Computed values

According to r2SCAN, a (001)-oriented Zn₂Mg surface (space group C2/c, no. 15) (film thickness 9.7 Å) has a mean NN distance of 2.731 Å, an extent of the slab's atomic coordinates along the surface normal of 7.616 Å and a minimum interatomic distance of 2.713 Å.
At the HSE06 level, a (010)-oriented Ga₃P₂As surface (space group Cc, no. 9) (film thickness 11.7 Å) shows a mean NN distance of 2.363 Å, an extent of the slab's atomic coordinates along the surface normal of 10.29 Å and a minimum interatomic distance of 2.320 Å.